First-principles data

Crystal & Symmetry & Case & Theory & Result \\
\hline
Cu2GaMn & Fm-3m & spins up-up-down-down & DFT (LDA) & highest spin magnetic moment among all atomic sites 3.230 μB; E − E(FM start) 118.1 meV per Mn atom \\
Ga6ScY & P4/mmm & - & N12 & computed bandgap 0.0 eV \\